DFT (r2SCAN) run on tetragonal Sr2Zn3InAl4 (space group P-4m2) finished: shortest Zn–Al bond length = 2.55 Å, shortest In–Al bond length = 2.73 Å, shortest Sr–Zn bond length = 3.33 Å
hybrid DFT (HSE06) run on LiOsO2F2 (space group P21/c) finished: calculated band gap = 1.96 eV